When the point defect Bi(Ge) in TaGe₂ (space group No. 153) (1 in 18) is calculated with mBEEF, the average DOS within approximately ±0.4 eV of the Fermi level is 0.328 states/eV per atom.
We ran PBEsol+DMFT on a slab model of the (001) surface of Al₃Mn₄ (about 10 Å thick ({100} on the underlying cubic axes), with Ga for the outermost Al) and found that its largest local d moment surviving at long times in the paramagnet is 0.953 μ_B, its instantaneous d-shell moment (maximum over sites) is 2.192 μ_B and its ratio of the quasiparticle effective mass to the band mass is 1.851.
We ran DFT-r2SCAN on a slab model of the (110) surface of In₄MgSr₅ (about 9 Å thick, with Hg for the outermost In) and found that its workfunction is 2.81 eV.
When Al₂Co₂Ti (space group No. 160) is calculated with PET-OMat-S (machine-learned potential), the lowest zone-centre optic mode frequency (negative when imaginary) is 66.00 cm-1.